Computed values

DFT-PBEsol predicts that AlBN2 [Pmmn] (pressure: 6 GPa) has a computed smallest valence-to-conduction band gap at the same k-point of 3.683 eV.
rev-vdW-DF2 gives WMo3Te8 [Imm2] (+2.4% uniaxial strain along [010], other dimensions held) a strain energy of 1.652 meV atom⁻¹ and a uniaxial tensile stress (negative in compression) of 0.902 GPa.
PW91 gives PtS2 [Pa-3] a N(E) within ~0.4 eV of EF of 0.693 states/eV per atom.
LAK gives Mg7V [I4/mmm] (+2.4% biaxial strain in (110), no Poisson relaxation) a magnetic moment per atom of 0.00 μB/atom.
r2SCAN+rVV10 predicts that ordered InP0.75As0.25 [Amm2] has a volume of 26.1 Å³ per atom.
vdW-DF-cx predicts that Mg2SnSiN4 [I-4] (-3% biaxial strain in the (001) plane, other dimensions held) has an electron effective mass of 0.29 mₑ.
DFT-PBEsol gives Se3Sn2Sr2Te3 [Cm] (at the lattice parameters of Ca2Sn2Se3Te3) a N(E) within ~0.2 eV of EF of 0.181 states/eV per atom.
MACE-MPA-0 (machine-learned potential) predicts that InNa7O4 [Cmmm] (remark: without LO-TO splitting) has a highest optical phonon frequency at Γ of 325 cm^-1.